Computed values

r2SCAN+rVV10 on rescaled rev-vdW-DF2 geometries run on Ti in place of one Cu atom 1.2 Å below the Cu(110) surface (remark: the same calculation in rev-vdW-DF2 missed its lab check on pure metals) finished: substitutional energy of Ti at the Cu site (μ_Ti and μ_Cu from the pure solids) = 0.20 eV, segregation energy E_seg with respect to the same type of site at a depth of 3.7 Å (negative if this site is favoured) = -0.12 eV